Simulation summary

r²SCAN predicts that N on O's site next to Ti on Ga's site in β-Ga2O3 (space group C2/m) (charge 0, at a 3-fold site of O and a 6-fold site of Ga, Cs symmetry, local vibrational mode: the only one, mainly a stretch of Ti-N) (remark: its lab check passed, but had no case like this) has a ν_harm(¹⁵N) − ν_harm(¹⁴N) for isotopic substitution of the defect N of -24.8 cm-1 and a ⁴⁸Ti→⁴⁶Ti isotope shift of the harmonic frequency at one Ti atom 1.79 Å from the defect's N of 1.8 cm-1.
r²SCAN predicts that a nearest-neighbor V_W–H_i pair in 2H-tungsten disulphide (2H polytype, at the measured lattice, charge -2, Cs symmetry, local vibrational mode: the 3rd highest of 3, a bend or wag of H across its bond to S) has a harmonic frequency shift on replacing the defect's hydrogen with deuterium of -188.5 cm-1, a harmonic isotopic frequency ratio ω_H/ωD (D substituted for the H atom of the defect) of 1.376 and a vibrational isotope shift Δν in the harmonic approximation with one S lying 1.35 Å from the defect's H changed from ³²S to ³⁴S of -0.7 cm-1.
r²SCAN predicts that a nearest-neighbor Mg_Ga–F_i pair in GaN (gallium(III) nitride) (charge 0, Cs symmetry, local vibrational mode: the highest of 6, mainly a stretch of N-F) has a ²⁴Mg → ²⁶Mg isotope shift of the harmonic frequency (defect Mg atom substituted) of -0.7 cm-1 and a change in harmonic vibrational frequency upon ¹⁵N labeling of one ¹⁴N located 1.50 Å from the F of the defect of -9.6 cm-1.
r²SCAN gives a nearest-neighbor Si_Y–H_i pair in cubic yttrium(III) oxide (space group Ia-3) (charge +2, C1 symmetry, local vibrational mode: the 6th highest of 7, mainly a stretch of O-Si) (remark: its lab check passed, but had no case like this) a ²⁸Si→³⁰Si isotope shift of the harmonic frequency for the defect's Si atom of -9.1 cm-1 and a Δω_harm (¹⁶O → ¹⁸O at an O site 1.69 Å from the defect Si) of -20.3 cm-1.
r²SCAN gives a nearest-neighbor H_i–H_i pair in ferroelectric orthorhombic hafnium dioxide (charge -2, C1 symmetry, local vibrational mode: the highest of 6) an isotope shift of the harmonic frequency on replacing both H atoms of the defect with D of -486.9 cm-1 and a harmonic frequency ratio r = ω(H,H)/ω(D,D) for the doubly deuterated defect of 1.401.
r²SCAN predicts that a nearest-neighbor B_Si–B_Si pair in β-carborundum (3C polytype, charge 0, Cs symmetry, local vibrational mode: the 3rd highest of 4, mostly of atoms other than the defect's B and B, in a phonon gap) (remark: its lab check passed, but had no case like this) has a harmonic isotope shift for ¹¹B → ¹⁰B at both B atoms of the defect of 2.1 cm-1.
r²SCAN gives a nearest-neighbor Si_Ge–Li_i pair in Ge (germanium) (at the measured lattice, charge +1, C2v symmetry, local vibrational mode: the 5th highest of 6, shared by the defect's Si and Li) a harmonic isotope shift for ⁷Li → ⁶Li substitution at the defect Li site of 7.9 cm-1 and a ²⁸Si→³⁰Si isotope shift of the harmonic frequency for the defect's Si atom of -5.0 cm-1.
r²SCAN gives a nearest-neighbor Ge_Zr–Si_Zr pair in monoclinic zirconium oxide (charge 0, C1 symmetry, local vibrational mode: the 2nd highest of 2, mainly a stretch of O-Si) (remark: its lab check passed, but had no case like this) a ²⁸Si→³⁰Si isotope shift of the harmonic frequency for the defect's Si atom of -8.1 cm-1 and a Δω_harm (¹⁶O → ¹⁸O at an O site 1.65 Å from the defect Si) of -25.9 cm-1.
r²SCAN predicts that a nearest-neighbor O_i–O_i pair in zinc-blende SiGe (space group F-43m) (an ordered alloy, charge 0, Cs symmetry, local vibrational mode: the 7th highest of 7, in a phonon gap) (remark: its lab check passed, but had no case like this) has a harmonic wavenumber shift Δν̃ of the doubly ¹⁸O-labeled defect relative to the ¹⁶O/¹⁶O defect of -5.2 cm-1.
r²SCAN gives N on O's site next to Ti on Hf's site in HfZrO4 (space group Pc) (polar orthorhombic phase, Hf and Zr in alternate (001) planes, charge +1, at a 3-fold site of O, C1 symmetry, local vibrational mode: the only one, mainly a stretch of O-N) (remark: its lab check passed, but had no case like this; may lie within the host's longitudinal optical band) a ν_harm(¹⁵N) − ν_harm(¹⁴N) for isotopic substitution of the defect N of -14.0 cm-1 and a Δω_harm (¹⁶O → ¹⁸O at an O site 1.50 Å from the defect N) of -15.6 cm-1.
r²SCAN gives a nearest-neighbor Sn_C–C_i pair in cubic diamond (carbon) (charge -2, Cs symmetry, local vibrational mode: the 4th highest of 6 found about its light atoms, mostly of atoms other than the defect's C) (remark: the defect has a further local mode, which wasn't calculated) a ¹²C→¹³C isotope shift of the harmonic frequency for one C atom 1.32 Å from the defect's C of -26.2 cm-1.
r²SCAN predicts that B on Ga's site next to Mg on Ga's site in zinc-blende GaAs (space group F-43m) (charge -1, Cs symmetry, local vibrational mode: the 4th highest of 6) has a ²⁴Mg → ²⁶Mg isotope shift of the harmonic frequency (defect Mg atom substituted) of -9.6 cm-1.